Calculated properties

When the reaction Ru(acac)2(CO)2* → Ru(acac)(CO)2* + acac* on Ru(10-15) precovered with 8.9 H per nm² (1.69 nm² cell, acac: acetylacetonate) is calculated with harmonic transition-state theory on RPBE//rev-vdW-DF2 (remark: the barrier may be too high, as the path starts above the reactants' lowest state; any barrier to entering the layer is left out; DFT didn't follow the whole path; may be too fast, as any rise to the separated fragments isn't counted), the log10 of the probability of reaction per impinging gas molecule at 300 °C, provided the layer does not block it is -27.0.